Simulation summary

formula, symmetry, system, theory, remark, result
extra N atom on Al₃Sc(111) (Al/Sc termination) at a pre-existing N coverage of 12.1 nm⁻², -, in-plane cell area 1.16 nm², optB88-vdW//rev-vdW-DF2, the same calculation in rev-vdW-DF2 missed its lab check on clean surfaces; the surface itself rearranges; the layer rearranges into a lower form than its reference; the layer has a lower arrangement that the search missed; may include a further rebuilding of the surface, formation energy w.r.t. NH₃(g) + H₂(g) -1.85 eV; shift in adsorption energy vs. the clean surface (positive if weaker) -1.29 eV
wurtzite aluminium nitride, No. 186, "Cd dopant on an Al site (CdAl), charge +1, spin 1, about C1 symmetry, nucleus: N with 3 Al at 1.89 to 1.92 Å and 1 Cd at 2.20 Å, with the most spin, mean of 2 alike", HSE06, -, p-orbital spin population in the atom's PAW sphere 0.368 electrons